DFT results

Calculations on a single Ir adatom at an A step (with a square microfacet), with Zn in every second site of its edge, of Ir(111) with RPBE (remark: the same calculation in r2SCAN+rVV10 missed its lab check on barriers; the adatom is metastable, as it's lower once it enters or rearranges the surface; the added element's arrangement is assumed) yield a hopping barrier on the upper terrace of 0.493 eV, a hopping barrier along the step's foot of 1.299 eV, a barrier for descending the step by a hop, from its upper edge of 0.948 eV, a Ehrlich-Schwoebel barrier by a hop (descent saddle less terrace saddle) of 0.284 eV, a barrier for descending the step by exchange, from its upper edge of 0.103 eV and a Ehrlich-Schwoebel barrier by exchange (descent saddle less terrace saddle) of -0.561 eV.

With r2SCAN, we obtain for a Zn atom (bonded to 4 O; 3.71 Å from the defect) at an O vacancy (charge +2; the missing O was bonded to 2 In and 2 Zn; nearest metals In at 2.5 Å, Zn at 2.6 Å, Zn at 2.6 Å, Zn at 2.6 Å and In at 2.7 Å) in amorphous mixed oxide of indium, gallium and zinc in the atomic proportions 5:1:6 (remark: not checked against measurements; a learned potential made the glass; without the cell's charged background, about 0.2 eV higher per unit of positive charge; with the core hole its sign may differ) an initial-state Zn 1s binding-energy shift (relative to its element's mean in the defect-free film) of 0.35 eV and an initial-state Zn 1s binding-energy shift (relative to the same atom without the defect) of 0.14 eV.

With r²SCAN+rVV10, we obtain for zinc blende Al0.75Sc0.25N with Lu on 2.08% of the cation sites (stress-free, one quasi-random Al35Sc12LuN48 cell) (remark: not checked against measurements) a lattice constant a of 4.505 Å.

Calculations on a Zn atom (neighbours O at 1.91, 1.97, 2.01 and 2.07 Å; nearest metal Zn at 3.07 Å) in amorphous In-Ga-Zn oxide (In:Ga:Zn = 5:1:3) (defect-free, quenched sample 4) with r2SCAN (remark: not checked against measurements; a learned potential made the glass) yield an initial-state Zn 1s binding-energy shift (relative to its element's mean in the defect-free film) of -0.25 eV.

With r²SCAN on r²SCAN+rVV10 geometries, we obtain for the reaction Si-CH3 + CH3OH → Si-OCH3 + CH4 of one molecule with one Si-CH3 bond in OSG (SiCOH) with two methyl groups per three Si atoms (modeled as Si27C18O45H54) (at one 1.83 Å bond picked for a low transition state, with the attacked Si bonded to 3 O and 1 C, and the leaving C to 3 H and 1 Si at angles of 111°, 111° and 111° to the bond) (remark: barely checked against measurements; the glass is a bond-switching model; probably about 0.2 eV too low, to judge by coupled cluster on molecules) a transition-state energy (relative to the free gas and the empty glass) of 1.78 eV and an activation barrier (from the molecule's lowest state beside the bond) of 2.04 eV.

With PBEsol, we obtain for BaRu2Ge2 (Fddd) (r2SCAN structure, axes a < b < c) a product ρλ of resistivity and mean free path (constant mean free path, along a) of 47.2 ×10⁻¹⁶ Ω m², a product ρλ of resistivity and mean free path (constant mean free path, along b) of 36.0 ×10⁻¹⁶ Ω m², a product ρλ of resistivity and mean free path (constant mean free path, along c) of 81.9 ×10⁻¹⁶ Ω m² and a product ρλ of resistivity and mean free path (constant mean free path, from the conductivity's mean over directions) of 49.0 ×10⁻¹⁶ Ω m².

Calculations on the reaction O-H* + Hf(NMe2)4 → O-Hf(NMe2)3* + HNMe2 (Hf(NMe2)4 = tetrakis(dimethylamido)hafnium) at a full inhibitor layer of tris(dimethylamino)(methyl)silane (bound by SiMe(NMe2)3 + H* → SiC5H15N2* + C2H7N; 1.4 per nm²), less one molecule per cell, on amorphous SiO2 with 4.1 OH per nm² (1.45 nm² cell, gas at 10 Pa) with transition-state theory on optB88-vdW//r²SCAN+rVV10 (remark: not checked against measurements; an upper limit; one patch of a glass that a learned potential made; the slab has a lower form; with estimated vibrations) yield a log10 of the reaction probability per collision (250 °C) of 0.0.

Calculations on a neutral Ar atom interacting with a neutral Ge atom in vacuum (lowest electronic state found, spin-unrestricted) with scalar-relativistic r²SCAN yield an expectation value of S² (0.5 Å apart) of 6.01, an expectation value of S² (0.6 Å apart) of 2.01, an expectation value of S² (0.7 Å apart) of 2.01, an expectation value of S² (0.8 Å apart) of 2.01, an expectation value of S² (0.9 Å apart) of 2.01 and an expectation value of S² (1 Å apart) of 2.01.

With r²SCAN+rVV10, we obtain for one N2 molecule in vitreous ZrO2 (at one cell's lowest site, centred 2.19 Å from the nearest atom of the undisturbed glass, closest contact N to O 2.28 Å) (remark: not checked against measurements; a learned potential made the glass; for the intact gas, which may also react with the glass) a solution energy (from the free gas, negative if bound) of 1.18 eV and a zero-point correction to the solution energy of 0.08 eV.

With PBEsol on r²SCAN geometries, we obtain for Ti migration by the vacancy mechanism in WSi2 (I4/mmm) (on W's site, paired with a vacancy of W) (remark: not checked against measurements; may not be converged with the cell's size) a solute-vacancy binding energy (positive if they attract) of 0.03 eV.

Calculations on a pair made of a vacant gallium site and a silicon-for-gallium substitution in β-Ga2O3 (in the lowest form on its migration path) with HSE06 (remark: depends on the cell's size; a rival form or path lies close; not checked against measurements) yield a relaxation volume (charge -2, Fermi level at the valence band top) of -4.4 Å³ and a relaxation volume (charge -2, Fermi level at the conduction band bottom) of -19.2 Å³.

With LAK on r²SCAN geometries, we obtain for an O atom (bonded to 1 In, 1 Ga and 2 Zn; 2.98 Å from the defect) at an O vacancy holding one H (charge +1; as H on metal; the missing O was bonded to 1 In, 1 Ga and 1 Zn; nearest metals Ga at 1.6 Å, Zn at 2.0 Å, In at 2.4 Å, Zn at 3.5 Å and Zn at 3.7 Å) in amorphous mixed oxide of indium, gallium and zinc in the atomic proportions 2:1:2 (remark: such values missed their lab check; a learned potential made the glass; the sign means little, as η is near 1) a quadrupole coupling C_Q of ¹⁷O of 2.11 MHz.

Calculations on gaseous Cu(NEtMe)⁻ (doublet, anion of: (ethylmethylamido)copper) with ωB97X-D3(BJ) yield a Hirshfeld charge on the Cu atom of -0.35 e, a Hirshfeld charge on the ethylmethylamido ligand of -0.65 e, a Hirshfeld spin population on the Cu atom of 0.90 and a Hirshfeld spin population on the ethylmethylamido ligand of 0.10.

Calculations on an O atom (bonded to 1 In and 3 Zn at 1.94 to 2.18 Å) in amorphous mixed oxide of indium, gallium and zinc in the atomic proportions 2:1:1 (defect-free, quenched sample 3) with HSE06 on r²SCAN geometries (remark: such values missed their lab check; a learned potential made the glass) yield a quadrupole coupling C_Q of ¹⁷O of -1.84 MHz.

With r²SCAN-D4/SMD//B3LYP-D4 with no outer waters, we obtain for the aqueous conversion of [Zr(SO3)(OH)2(H2O)4] (dodecahedral, singlet, ligand bound by 2 O) to [Zr(SO3)(OH)2(H2O)3] (pentagonal bipyramidal, singlet, ligand bound by 2 O) (balanced by liquid water; ligand, in any protonation state: sulfite) (remark: not checked against measurements) a standard Gibbs energy change at 25 °C of -21.7 kJ/mol.

With HSE06 on r²SCAN geometries, we obtain for a Ga atom (neighbours O at 1.87, 1.87 and 1.87 Å; nearest metal Ga at 2.90 Å; 1.61 Å from the defect) with the most spin in its sphere at an O vacancy (charge +1; the missing O was bonded to 2 Ga and 1 Zn; nearest metals Ga at 1.6 Å, Ga at 2.0 Å, Zn at 2.3 Å, Zn at 3.5 Å and Ga at 3.6 Å) in amorphous mixed oxide of indium, gallium and zinc in the atomic proportions 1:1:2 (remark: a learned potential made the glass; this form is never the stable one in HSE06) a net s spin on the atom (in its PAW sphere) of 0.097 electrons, a net p spin on the atom (in its PAW sphere) of 0.113 electrons and a net d spin on the atom (in its PAW sphere) of 0.007 electrons.